Task: estimate the PBE+D2 result for trigonal InGaPSb in P3m1, No. 156.
Answer: density of states within about 0.2 eV of the Fermi level 0.165 states/eV per atom and mean Fermi velocity 3.397 10⁵ m/s

Q: What does GGA-PBE give for TaTi4C5 in R-3m?
A: The density of states within about 0.2 eV of the Fermi level is 0.218 states/eV per atom.

Q: What does WC give for orthorhombic Na₃SbAs₂Cl₂ in Fmm2, No. 42 (at 4.5 GPa) (remark: doubtful)?
A: The density of states within about 0.2 eV of the Fermi level is 0.341 states/eV per atom.

Q: What does GGA-PBE give for trigonal CoNiSe₂ in P-3m1, No. 164 (-1% (0001) biaxial strain)?
A: The density of states within about 0.2 eV of the Fermi level is 0.944 states/eV per atom, the mean Fermi velocity is 2.986 10⁵ m/s, the energy relative to the unstrained cell is 1.836 meV/atom and the mean in-plane stress, positive in tension is -1.816 GPa.

Q: What does r2SCAN+rVV10 give for Pd5NiGe3 in Amm2?
A: The density of states within about 0.2 eV of the Fermi level is 0.233 states/eV per atom.

Task: estimate the optB88-vdW+U result for tetragonal VO₂ in P4₂/mnm, No. 136 (in the NbO₂ lattice).
Answer: density of states within about 0.2 eV of the Fermi level 0.947 states/eV per atom, spin polarisation near the Fermi level 100 % and largest spin moment on one atom 1.296 μB

Q: What does GGA-PBEsol give for rhombohedral LaNdH₆ in R-3m, No. 166?
A: The density of states within about 0.2 eV of the Fermi level is 0.211 states/eV per atom, the spin polarisation near the Fermi level is 89.60 % and the largest spin moment on one atom is 3.116 μB.

Task: estimate the GGA-PBE result for orthorhombic Na₂PrTe₂F in Cmmm, No. 65 (in the Na₂ScTe₂F lattice).
Answer: density of states within about 0.2 eV of the Fermi level 0.981 states/eV per atom, spin polarisation near the Fermi level 100 % and largest spin moment on one atom 1.915 μB